Computed values

[r2SCAN+rVV10 with HSE06 band edges] MgCdZn2Se4 [I-42m], Cd on Zn's site, in the growth that favours it most: ΔHf (EF = E_VBM + Eg/2) = -0.01 eV